DFT results

Crystal	Symmetry	Case	Functional	Remark	Result
bare (111)-oriented iridium surface	-	adsorbed atomic H, coverage 0.98 per nm²	r2SCAN on r2SCAN+rVV10 geometries	-	work function after adsorption 5.54 eV
low-density a-InGaZnO₄ (ρ = 5.24 g/cm³)	-	Ga atom (bonded to 4 O; 3.34 Å from the defect) at interstitial H (charge -1; as H on metal; nearest metals Zn at 1.6 Å, In at 2.0 Å, Ga at 2.9 Å, Ga at 3.1 Å and In at 3.3 Å)	HSE06 on r2SCAN geometries	such values missed their lab check; a learned potential made the glass; usually not the lowest form at this charge	C_Q(⁷¹Ga) -20.1 MHz
rearranged form of fluorinated β-Ga2O3(010), with terminal F and bridging F	-	recoil ejection of F from the surface, kick along the outward normal to the F atom, which has 1 F-Ga bond to the surface and is outermost, 1.37 nm² cell at 0 K, one trajectory after a recoil of 5.731 eV	r2SCAN molecular dynamics	-	height gained by the fluorine atom after 7.49 fs 0.53 Å; height gained by the fluorine atom after 17.21 fs 1.06 Å; height gained by the fluorine atom after 31 fs 1.58 Å; height gained by the fluorine atom after 48.72 fs 2.07 Å; height gained by the fluorine atom after 69.72 fs 2.52 Å
polar orthorhombic (Pca21) Hf0.5Zr0.5O2 with La on 3.12% of the cation sites, Sc on 3.12% of the cation sites and compensating vacancies on 1.56% of the O sites	-	stress-free, one quasi-random Hf15Zr15LaScO63 cell, single domain, axis 1 the long one and 3 along the polarization as counted from fluorite	PBEsol	not checked against measurements	stress-form piezoelectric constant (e33) -1.43 C/m2; stress-form piezoelectric constant (e31) -1.38 C/m2; stress-form piezoelectric constant (e32) -1.67 C/m2; stress-form piezoelectric constant (e15) -0.22 C/m2; stress-form piezoelectric constant (e24) 0.65 C/m2
alpha-Ge	-	substitutional Cu, net spin 1 μB at charge 0 and 2 μB at charge -1	HISS	the spin is unsure; such values missed their lab check	emission FWHM at 0 K for electron capture in charge state 0 0.06 eV
non-crystalline In₂O₃	-	13 non-hydroxyl O atoms (those within 4 Å of the defect) at interstitial H (charge -1; as a hydroxyl; nearest metals In at 2.6 Å, In at 2.7 Å, In at 2.8 Å, In at 2.9 Å and In at 3.0 Å)	r2SCAN	not checked against measurements; a learned potential made the glass; metals trap two of the electrons, and in HSE06 such forms are almost never as stable as charge +1; includes a lasting rearrangement of the glass; without the cell's charged background, about 0.2 eV higher per unit of positive charge	average O 1s XPS binding-energy shift (initial-state approximation, referenced to the same atoms without the defect) -0.08 eV
Hf adatom on a free-standing 1T-HfS₂ monolayer containing a single top-layer S vacancy	-	where it lands from above, in a periodic sheet of 47 atoms	r2SCAN+rVV10	-	energy of the highest occupied state referenced to the atom-side vacuum level -4.95 eV; lowest unoccupied level relative to vacuum on the atom side -4.54 eV
O-vacancy defect near the interface of an amorphous Al₂O₃ film on amorphous In₃GaZn₂O₈	-	2.1 Å into the amorphous Al2O3 from interface 2, at a site bonded to 2 Al, Fermi level at the VBM of amorphous In3GaZn2O8, against O2 molecules	HISS	one site in one model; not checked against measurements	formation energy (q = +1) 3.13 eV; formation energy (q = 0) 6.19 eV
hydroxylated m-ZrO₂(1̄11) with 4.5 × 10¹⁴ bridging OH/cm²	-	reaction HfCl4 → HfCl3* + Cl*, 1.33 nm² cell	HSE06-D3(BJ)//r2SCAN+rVV10	r2SCAN+rVV10 missed its lab check on barriers; an unconfirmed saddle; the saddle may be that of another motion	ΔE_TS (vs. separated reactants) -2.54 eV
dissociation of gaseous HfF₄(OH₂) into HfF₄ and H₂O	-	-	B2GP-PLYP-D3(BJ)//ωB97X-D3(BJ)	not checked against measurements	bond strength (BDE, 0 K) 0.76 eV
amorphous indium-gallium oxide (1:2 In:Ga)	-	O atom (bonded to 2 In and 1 Ga; 3.82 Å from the defect) at interstitial H (charge -1; as a hydroxyl; nearest metals In at 2.6 Å, In at 2.7 Å, Ga at 2.9 Å, Ga at 3.0 Å and Ga at 3.2 Å)	r2SCAN	not checked against measurements; a learned potential made the glass; metals trap two of the electrons, and in HSE06 such forms are almost never as stable as charge +1; includes a lasting rearrangement of the glass; without the cell's charged background, about 0.2 eV higher per unit of positive charge; with the core hole its sign may differ	O 1s binding energy shift in the initial-state approximation, relative to the O mean in the pristine film -0.04 eV; defect-induced initial-state shift in the O 1s binding energy of the same atom -0.11 eV
Cl on O's site in amorphous In-Ga-Zn oxide (In:Ga:Zn = 2:1:2)	-	Fermi level at the conduction band minimum, against ½Cl2 and ½O2	HSE06 (relaxed in HSE06)	a learned potential made the glass; not checked against measurements	root-mean-square deviation of the formation energy from its site average, charge +1 0.41 eV
N in place of one Ti atom 2.2 Å below the TiN(100) surface	-	N relaxes off the site	BEEF-vdW on rescaled rev-vdW-DF2 geometries	the same calculation in rev-vdW-DF2 missed its lab check on pure metals	substitution energy of N for Ti (N referenced to gas-phase NH₃ minus 3/2 H₂, Ti to solid Ti) 4.87 eV
electron-induced loss of a singly charged hydrogen cation from gas-phase PH₂(NH₂) leaving neutral PH(NH₂) and 2 free electrons	-	-	ωB97M-V//ωB97X-D3(BJ)	not checked against measurements; a structure keeps a stray imaginary mode	thermodynamic threshold energy at 0 K 16.63 eV
AlN	P63mc	ordered alloy with Sc on 1 of 2 Al sites, wurtzite structure, neutral AlScN2 cell of symmetry P3m1, Sc fills whole (0001) planes, in shear on (10-10) along [-12-10], other stresses relaxed	r2SCAN	-	shear component of the Cauchy stress at an imposed shear strain of 17.5% 8.35 GPa; shear component of the Cauchy stress at an imposed shear strain of 19.2% 8.02 GPa; shear component of the Cauchy stress at an imposed shear strain of 21% 7.30 GPa
gaseous As(SiH3)3⁻	-	doublet, anion of: tris(silyl)arsine	ωB97X-D3(BJ)	-	E_ZPE 2.001 eV
the gas-phase dissociation SnCl2(SMe2) → SnCl2 + Me2S	-	-	r2SCAN-D4//ωB97X-D3(BJ)	not checked against measurements	bond strength (BDE, 0 K) 0.91 eV
NbP	I41md	free-standing 1.25 nm diameter [110] nanowire, 36 atoms per repeat, as Nb18P18	RPBE on rescaled r2SCAN geometries	partly reconstructed from the ideal cut; functionals differ widely on its moments; its moments gain little, and may vanish with more k-points	g(E_F), electronic density of states per atom at the Fermi level 0.392 states/(eV atom)
the product complex of the gas-phase silylation Al(CH3CH(CH3)O)(CH3)2 + SiH4 → Al(SiH3)(CH3)2 + CH3CH(CH3)OH	-	singlet	r2SCAN-D4//ωB97X-D3(BJ)	not checked against measurements	ΔH(298 K) relative to separated reactants 46.1 kJ mol⁻¹
RuAl	No. 221	vacancy-mediated migration of Au, on Ru's site, paired with a vacancy of Ru	optB86b-vdW on r2SCAN geometries	not checked against measurements	solute–vacancy binding enthalpy at 0 K (positive when the pair is bound) 0.18 eV
a shorted capacitor of polar (Pca21) Hf0.5Zr0.5O2 (001) between Ti-ended TiN(111) electrodes	-	8 cation planes thick, ordered alloy, rock-salt TiN strained to fit the film, abrupt single-domain model, polarization counted from cubic fluorite, with 1 O removed for each outermost cation at its top interface, polarized away from the top interface	RPBE on r2SCAN+rVV10 geometries	not checked against measurements; an energy is sensitive to spin; the film became distorted at an interface; the reference film became distorted at an interface; includes any change in the interface's reconstruction	formation energy of the O-deficient interface from the stoichiometric one, referenced to O₂ at 0 K without correction 4.75 eV per O removed
amorphous HfO₂ with 6.7 OH/nm²	-	reaction Ru(chd)(CO)3 → Ru(chd)(CO)2* + CO (Ru(chd)(CO)3 = tricarbonyl(1,3-cyclohexadiene)ruthenium), 1.19 nm² cell, gas at 10 Pa	transition-state theory on rev-vdW-DF2//r2SCAN+rVV10	this method missed its lab check on sticking probabilities; one patch of a glass that a learned potential made	Arrhenius activation energy referenced to the adsorbed state at 250 °C 1.42 eV; log10 k_fwd (k_fwd in s⁻¹, adsorbed reactant) at 250 °C -0.8; log10 of the rate constant of the reverse reaction in s⁻¹ at 250 °C 10.7; lg of the reactive collision probability at the surface at 250 °C -11.7
amorphous 1:3:2 indium-gallium-zinc oxide	-	O atom (of a hydroxyl; neighbours Ga at 1.91 Å (which has 4 O), Zn at 2.02 Å (4 O), In at 2.53 Å (5 O); H at 0.975 Å; 0.98 Å from the defect) at interstitial H (charge +1; as a hydroxyl; nearest metals Ga at 2.4 Å, Zn at 2.5 Å, Ga at 2.9 Å, In at 3.0 Å and In at 3.0 Å)	LAK on r2SCAN geometries	such values missed their lab check; a learned potential made the glass; the sign means little, as η is near 1	electric quadrupole coupling constant C_Q of the O-17 nucleus -6.12 MHz; EFG asymmetry parameter η 0.96
first TS in the Si-C bond-breaking reaction of HF₂⁻(aq) with the SiCN model cluster Si(NH₂)₃-CH₂SiH₃	-	3 further explicit waters, etchant at 1 mol/L, associative path; at this point: Si-F forms	B3LYP-D4/C-PCM	-	length of the Si–C bond to the leaving group 1.882 Å; modulus of the imaginary frequency ω_i 142 cm^-1; length of the partially formed Si-F bond 2.335 Å; angle of the bond being formed to the leaving-group bond 174 deg
the reaction (CH3)3CNH2* → CH3C(CH2)(CH3)NH2* + H* on Ni(111)	-	-	r2SCAN+rVV10//rev-vdW-DF2	the same calculation in rev-vdW-DF2 missed its lab check	activation energy from the adsorbed reactant 0.80 eV; TS energy vs. gas-phase reactant -0.57 eV
2H-WS₂	No. 194	H in an interstitial position paired with H in an interstitial position, 2H polytype, at the measured lattice, charge 0, C2h symmetry, local vibrational mode: the highest of 5, mainly a stretch of H-H	r2SCAN	-	fraction of the mode's kinetic energy on one of the two H atoms of the defect 0.50; fractional contribution to the mode's kinetic energy from the defect's other hydrogen atom 0.50; inclination to the c axis of the motion of the other atom of the defect's hydrogen pair 85 deg
the reaction CH3NH* → CH2NH* + H* on Ni/Si-terminated NiSi(111)	-	-	rev-vdW-DF2	not checked against measurements	reaction energy with each species adsorbed separately -0.45 eV
gas-phase reaction Sc(Me-amd)3 → Sc(Me-amd)2(CH3) + CH3NCNCH3	-	Me-amd: N,N'-dimethylacetamidinate	rev-vdW-DF2//PBE0-D3(BJ)	the same calculation in ωB97M-V missed its lab check on main-group barriers; the saddle lies below the separated products; a bond opens before this saddle, over an unknown barrier	activation enthalpy ΔH‡ at 298 K, one step 222.1 kJ mol⁻¹
polar orthorhombic (Pca21) ZrO2 with Ge on 3.12% of the cation sites and uncompensated vacancies on 1.56% of the O sites	-	stress-free, one quasi-random Zr31GeO63 cell, uniform polarization reversal through the tetragonal structure	LDA	not checked against measurements	transition-state energy for polarization switching, relative to the initial polar state 33.5 meV per formula unit; energy offset of the reversed-polarization state from the starting state, without dopant migration 25.2 meV per formula unit; spontaneous polarization P_s (half the switched charge along c) 50.6 μC/cm²
β-Si3N4(0001) with 6.0 NH2 and 6.0 NH per nm²	-	etch step (*N)2(*NH)SiH + HF(g) + H2O(g) → (*N)2SiHF···*NH2 + H2O(g) (HF adding across the Si-N back bond (to *NH), with H2O as the proton's relay), 1.50 nm² cell	transition-state theory on HSE06-D3(BJ)//r2SCAN+rVV10 with a ωB97M-V cluster correction	r2SCAN+rVV10 missed its lab check on barriers; the products lie above the transition state	log10 of the rate constant in s⁻¹ for passage from the adsorbed state through the TS at 25 °C -3.0; log10 of the rate constant in s⁻¹ for passage from the adsorbed state through the TS at 250 °C 3.4; log10 of the rate constant in s⁻¹ for passage from the adsorbed state through the TS at 600 °C 6.8
otherwise Cl-covered Si(001)-2×1	-	reaction SiCl2(g) → SiCl2* (addition to dangling bonds; the Si atom bridges the two sites) at the two atoms of one dimer (bare Ge and bare Ge), 2.36 nm² cell	HSE06-D3(BJ)//r2SCAN+rVV10	not checked against measurements	product energy referenced to the separated reactants -2.27 eV
one Ar atom on free-standing graphene with a six-atom hole (one ring)	-	at the transition state for passing through	r2SCAN+rVV10	-	highest harmonic wavenumber of the guest with the sheet frozen 137 cm^-1; harmonic vib. freq. of the guest (2nd highest, frozen host) 131 cm^-1